{"compound": "reaction Ta(CH3)* → Ta* + CH3* on N-terminated ε-TaN(10-11)", "method": "RPBE//rev-vdW-DF2", "activation energy (E_a) relative to the adsorbed reactant state [eV]": 1.19}
{"compound": "amorphous In-Ga oxide (In:Ga = 1:1)", "system": "Ga atom (bonded to 4 O; 3.29 Å from the defect) at an O vacancy holding one H (charge -1; as H on metal; the missing O was bonded to 2 In and 1 Ga; nearest metals Ga at 1.7 Å, In at 2.3 Å, In at 2.4 Å, Ga at 3.1 Å and In at 3.2 Å)", "method": "LAK on r2SCAN geometries", "remark": "such values missed their lab check; a learned potential made the glass; metals trap two of the electrons, and in HSE06 such forms are almost never as stable as charge +1", "⁷¹Ga quadrupole coupling C_Q (eQV_zz/h) [MHz]": 15.7}
{"compound": "dissociative attachment process e + MoF6 → F + MoF5⁻ in the gas phase", "method": "r2SCAN-D4//ωB97X-D3(BJ)", "remark": "not checked against measurements", "thermodynamic threshold (T = 0 K) [eV]": 1.28}
{"compound": "amorphous ternary oxide containing indium and zinc in a mole ratio of 1 to 5", "system": "O atom (bonded to 4 Zn; 3.44 Å from the defect) at interstitial H (charge -1; as H on metal; nearest metals Zn at 1.7 Å, Zn at 1.9 Å, Zn at 2.3 Å, Zn at 2.6 Å and Zn at 3.1 Å)", "method": "DFT (r2SCAN)", "remark": "such values missed their lab check; a learned potential made the glass; usually not the lowest form at this charge", "NQCC C_Q for ¹⁷O [MHz]": -2.02, "quadrupolar asymmetry": 0.10}
{"compound": "bare ZrN(100)", "system": "etch step HCl(g) → Cl (on 1 Zr) + H (on 1 N) (HCl splitting its H-Cl bond, starting over Zr and N), 1.36 nm² cell", "method": "r2SCAN+rVV10", "ZPE(product) − ZPE(separated reactants) [eV]": 0.12}
{"compound": "Cu60Zr40 (amorphous)", "system": "without spin, neighbours within 0.45 Å of the summed covalent radii", "method": "DFT (r2SCAN)", "remark": "a learned potential made the glass", "average Cu-Cu CN": 5.02, "average number of Zr atoms in the first coordination shell of Cu": 5.87, "average number of Cu atoms in the first coordination shell of Zr": 8.81, "average Zr-Zr CN": 6.27}
{"compound": "complex of a regular Si–Si bond and added H close to the Si(001)–SiO2 interface (structural model 3)", "system": "1.6 Å into the Si from interface 1", "method": "DFT (r2SCAN)", "remark": "one site in one model; the passivant doesn't stay bonded at the defect; the defect moves or rebonds away from this site; this method missed its lab check", "r(Si-H) at charge 0 [Å]": 1.460, "ν̃_harm(Si-H), charge state 0 [cm^-1]": 2340, "anharmonic Si–H stretching frequency, charge state 0 [cm^-1]": 2278, "harmonic Si–deuterium stretch wavenumber, q = 0 [cm^-1]": 1683, "anharmonic Si-D stretch wavenumber at charge state 0 [cm^-1]": 1651}
{"compound": "HfO2:(Al,F) in the polar Pca2₁ phase, 6.25% cation-site Al and 3.12% anion-site F", "system": "stress-free, one quasi-random Hf30Al2O62F2 cell, single domain, axis 1 the long one and 3 along the polarization as counted from fluorite", "method": "DFT-PBEsol", "remark": "not checked against measurements", "elastic stiffness constant C11 [GPa]": 338, "elastic stiffness constant C22 [GPa]": 380, "elastic stiffness constant C33 [GPa]": 382, "elastic stiffness constant C23 [GPa]": 131, "elastic stiffness constant C13 [GPa]": 98, "elastic stiffness constant C12 [GPa]": 131}
{"compound": "rock-salt AlN co-doped with 8.33 at.% Ca and 4.17 at.% Ta (cation basis)", "system": "stress-free, one quasi-random Al42Ca4Ta2N48 cell", "method": "DFT (r2SCAN)", "remark": "the same calculation in r2SCAN+rVV10 missed its lab check", "ΔE vs. wurtzite (B4) [meV per formula unit]": 359.5}
{"compound": "otherwise H-passivated (110) surface of Si", "system": "band of the bend of GeH bonded to Ge and two Si (2 modes per cell) at the reacting site after the step SiH2Cl2(g) → SiHCl2* + H* (at two bonded surface atoms (bare Ge and bare Ge)), 1.3 nm² cell", "method": "rev-vdW-DF2", "remark": "not checked against measurements; the product may have lower forms", "IR intensity per cell with the field normal to the surface [km/mol]": 0.8}
{"compound": "solution-phase equilibrium H3SiO4⁻ + [Fe(H3SiO4)(H2O)5]²⁺ ⇌ [Fe(H3SiO4)2(H2O)4]⁺ + H2O (solvent: water)", "system": "ligand, in any protonation state: silicate", "method": "ωB97M-V/C-PCM//B3LYP-D4 with no outer waters", "remark": "the same calculation in ωB97M-V/SMD missed its lab check", "log K for binding at 25 °C": 24.6}
{"compound": "interstitial F in amorphous In-Ga-Zn oxide (In:Ga:Zn = 1:3:2)", "system": "at a site where it rests at charge -1 as a fluoride ion, with F bonded to Zn at 2.07 Å, Zn at 2.11 Å, In at 2.16 Å, Fermi level at the conduction band minimum, against ½F2", "method": "DD-PBE0", "remark": "a learned potential made the glass; not checked against measurements; one site in one model", "ΔE_f (charge -1) [eV]": -3.89}
{"compound": "gaseous TiCl(NMe2)⁺", "system": "doublet, cation of: chloro(dimethylamido)titanium", "method": "ωB97X-D3(BJ)", "Ti–Cl distance [Å]": 2.175, "Ti–N distance [Å]": 1.797, "chlorine–titanium–nitrogen angle [degrees]": 126}
{"compound": "amorphous ternary oxide containing indium and zinc in a mole ratio of 1 to 1", "system": "O atom (bonded to 3 In; 2.83 Å from the defect) at interstitial H (charge -1; as a hydroxyl; nearest metals Zn at 2.4 Å, Zn at 2.5 Å, In at 2.5 Å, In at 2.6 Å and In at 2.7 Å)", "method": "DFT (r2SCAN)", "remark": "not checked against measurements; a learned potential made the glass; it may ionize in a larger cell; metals trap two of the electrons, and in HSE06 such forms are almost never as stable as charge +1; includes a lasting rearrangement of the glass; without the cell's charged background, about 0.2 eV higher per unit of positive charge; with the core hole its sign may differ", "initial-state chemical shift of the O 1s binding energy from its mean in the defect-free film [eV]": -0.39, "O 1s binding energy shift in the initial-state approximation, relative to the same atom without the defect [eV]": -0.20}
{"compound": "cubic platinum", "space_group": "Fm-3m", "system": "solute Cu on the (111) surface, unreconstructed, with the B step (close-packed, with a triangular microfacet), on the vicinal (332) surface with terraces 12.8 Å wide, one Cu per 8.3 Å of step, with Cu as an adatom on the terrace, in an fcc hollow", "method": "DFT-PBEsol", "remark": "converged only to about 0.04 eV", "work function change relative to the clean surface [eV]": -0.52}
{"compound": "C2H4 on Ru(0001) with one hcp-hollow O per four surface Ru atoms in a (2×2) arrangement", "system": "coverage 0.99 per nm², intact", "method": "rev-vdW-DF2", "d_min(C_ads-Ru_surf) [Å]": 2.29}
{"compound": "c-boron nitride", "system": "H_N, charge +1, 1 unpaired electron, no free-carrier scattering", "method": "HSE06 (partly with r2SCAN force constants) + T-matrix and Boltzmann transport", "remark": "the same calculation in r2SCAN missed its lab check on dopants that give free carriers; the defect's scattering is probably a little low; leaves out scattering by the defect's spin or reorientation; from a small supercell, whose images affect the defect strongly", "κ_L at 300 K with 1 × 10¹⁷ defects/cm³ [W m-1 K-1]": 899, "lattice thermal conductivity (LTC) with 1 × 10^18 defects/cm^3 at T = 300 K [W m-1 K-1]": 856, "phonon contribution to the thermal conductivity at 300 K with 1 × 10¹⁹ defects per cm³ [W m-1 K-1]": 650, "κ_ph (T = 300 K, N_def = 1 × 10²⁰ cm⁻³) [W m-1 K-1]": 292, "κ_lat(300 K) at a defect concentration of 1×10²¹ cm⁻³ [W m-1 K-1]": 92.4}
{"compound": "gas-phase reaction [Zr(OMe)4]2 → 2 Zr(OMe)4", "method": "r2SCAN-D4//PBE0-D3(BJ)", "remark": "not checked against measurements", "reaction enthalpy for dissociation at 298 K [kJ mol⁻¹]": 133.5}
{"compound": "gas-phase dissociation ZrCl2(NMe2)2 → ZrCl(NMe2)2 + Cl", "method": "ωB97M-V//ωB97X-D3(BJ)", "remark": "not checked against measurements", "energy required to break the bond at T = 0 K [eV]": 5.24}
{"compound": "acidic Si–C hydrolysis (cluster: Si(OH)2F-CH3, model for: low-k SiCOH, etchant: aq. H3O⁺)", "system": "3 further explicit waters, etchant at 1 mol/L, associative path", "method": "ωB97M-V/SMD//B3LYP-D4", "remark": "this method missed its lab check; probably too high, as the hydronium must stay beside the bond", "activation free energy at 25 °C (largest rise from the reactants or any earlier minimum) [kJ mol⁻¹]": 192.9, "base-10 logarithm of the per-bond Eyring rate in s⁻¹ at 25 °C and an etchant concentration of 1 mol L⁻¹": -21.0, "base-10 logarithm of the second-order rate constant per bond in L/(mol·s) from the Eyring equation at 25 °C and infinite dilution": -21.0}
{"compound": "amorphous TiO2 with 4.1 OH per nm²", "system": "(cyclopentadienyl)trimethoxohafnium adsorbed, 1.46 nm² cell, gas at 10 Pa", "method": "transition-state theory on rev-vdW-DF2//r2SCAN+rVV10", "remark": "not checked against measurements; one patch of a glass that a learned potential made", "log10(equilibrium coverage) of the molecularly adsorbed species at 250 °C, as a fraction of sites and with reactions neglected": -3.1}
{"compound": "hydroxylated monoclinic HfO2(-111), with 2.3 terminal OH and 2.3 bridging OH per nm²", "system": "band of the bend of OH bonded to two Hf (the 3rd highest in wavenumber of 4 such; one mode per cell) at the reacting site before the step (O)2HfCl2* + H2O → (O)2HfCl(OH)* + HCl (earlier: HfCl4 binds at O-H and loses Cl as HCl, then the grafted group loses Cl as HCl to another O-H), 1.3 nm² cell", "method": "r2SCAN+rVV10", "remark": "such values missed their lab check in r2SCAN+rVV10", "harmonic frequency ω [cm^-1]": 869, "harmonic frequency with H replaced by D [cm^-1]": 630}
{"compound": "Be-substituted rocksalt MgO (2 Be_Mg per 16-f.u. cell)", "system": "one quasi-random cell, (001) film at +2% biaxial strain, space group P1, pseudocubic axes a ≤ b, single domain at 0 K and fixed strain", "method": "r2SCAN+rVV10 with PBEsol's Born charges and ε∞", "remark": "this method missed its lab check; r2SCAN+rVV10 misses the rise in permittivity seen in real (Be,Mg)O films", "average static dielectric constant": 10.5, "total (electronic + ionic) out-of-plane dielectric constant": 8.32, "static ε_r (E ∥ a)": 11.2, "b-axis static dielectric constant": 12.0, "c-axis static dielectric constant": 8.33}
{"compound": "amorphous ternary oxide containing indium and gallium in a mole ratio of 1 to 5", "system": "O atom (of those within 4 Å) whose 1s level changes most at an O vacancy holding one H (charge -1; with two electrons trapped on metals)", "method": "LAK on r2SCAN geometries", "remark": "such values missed their lab check; a learned potential made the glass; some sites include a lasting rearrangement of the glass; most sites are probably less stable than at charge +1", "mean abs(C_Q) of ¹⁷O over 6 sites [MHz]": 4.18, "¹⁷O NMR quadrupolar coupling magnitude abs(C_Q), lowest of 6 sites [MHz]": 3.09, "¹⁷O NMR quadrupolar coupling magnitude abs(C_Q), highest of 6 sites [MHz]": 5.68, "SD (1σ) of abs(C_Q) for ¹⁷O over 6 sites [MHz]": 1.18}
{"compound": "bare W(110)", "system": "reaction nPrCOOH → C4H7O2* + H* (by C-H scission; nPrCOOH = butanoic acid), 1.13 nm² cell", "method": "r2SCAN+rVV10", "remark": "this method missed its lab check on barriers", "apparent barrier (transition state vs. separated reactants) [eV]": -1.68}
{"compound": "GaN(0001) surface with spectator H adatoms away from the reaction site", "system": "reaction GaCl3(g) + NH2* → NH(GaCl2)* + HCl(g) (exchange with a surface group; the two bonds swap partners) at a surface Ga atom, H on three top atoms in four, a neighbouring Ga bears H, 1.05 nm² cell", "method": "r2SCAN+rVV10", "remark": "the surface rearranged as it relaxed", "interatomic distance of the newly created Ga-N bond in the reaction product [Å]": 1.80}
{"compound": "α-Al2O3", "space_group": "R-3c", "system": "P on O's site, net spin 0 μB at charge +1 and 1 μB at charge 0", "method": "DD-r2SCAN", "remark": "a lower electronic state was found; other motions may carry the capture; one vibration describes it poorly; such barriers missed their lab check, and real ones can be far lower", "hole capture barrier from Marcus theory (initial charge state 0) [eV]": 0.31}
{"compound": "B2 ScRu", "system": "averaged over orientations, single crystal with fully diffuse surfaces", "method": "PBEsol + a Boltzmann size-effect model", "remark": "not checked against measurements; its bulk resistivity comes from a calculation that missed its lab check", "line resistivity at 295 K (5 nm CD, aspect ratio 1) [μΩ cm]": 21.7, "line resistivity at 295 K (10 nm CD, aspect ratio 1) [μΩ cm]": 14.8, "line resistivity at 295 K (20 nm CD, aspect ratio 1) [μΩ cm]": 11.3, "line resistivity at 295 K (50 nm CD, aspect ratio 1) [μΩ cm]": 9.30}
{"compound": "gas-phase electron-impact dissociative ionization NI + e⁻ → N⁺ + I + 2e⁻", "method": "r2SCAN-D4//ωB97X-D3(BJ)", "remark": "not checked against measurements", "thermodynamic threshold (T = 0 K) [eV]": 16.69}
{"compound": "the aqueous conversion of [Sc(H2O)7]³⁺ (capped trigonal prismatic, singlet) to [Sc(H2O)8]³⁺ (square antiprismatic, singlet)", "system": "balanced by liquid water", "method": "ωB97M-V/SMD//B3LYP-D4 with 12 explicit outer waters and a learned potential's vibrations", "remark": "not checked against measurements; unsure by about 10 kJ/mol", "change in standard Gibbs free energy at 25 °C [kJ mol⁻¹]": 9.0}
{"compound": "orthorhombic Hf0.5Zr0.5O2 MIM structure (W(001) electrodes, O excess of 6.0 atoms/nm²)", "system": "O atom (bonded to 1 Al at 1.80 Å, 1 W at 2.01 Å and 1 Zr at 2.20 Å; bonded to the added Al; 1.9 Å into the orthorhombic Hf0.5Zr0.5O2 from the electrode's outer plane that the polarization points towards) at Al on Zr's site (3.1 Å into the orthorhombic Hf0.5Zr0.5O2 from the electrode's outer plane that the polarization points towards) in a stack", "method": "r2SCAN ΔSCF", "remark": "atoms' shifts narrowly missed their lab check; one small model of the interface; the stack has a lower, rebuilt form", "O 1s core-level shift relative to the same atom in the defect-free structure [eV]": -0.78}
{"compound": "Σ29 (520)[001] symmetric tilt grain boundary in diamond-cubic C", "method": "DFT-PBEsol", "remark": "not checked against measurements", "grain boundary energy [J/m²]": 3.256}